one Co atom on free-standing monolayer h-BN with a six-atom hole (one ring) whose 6 rim atoms each carry one H, where it lands / r2SCAN+rVV10 / shortest Co-H distance: 1.85 Å